Calculated properties

tetragonal InZn₂HfLi₂ (No. 139) by r²SCAN (remark: doubtful) → formation energy referenced to the P4/mmm phases of Li₂HfZn₃ and Li₂HfIn₃ 4.877 meV/atom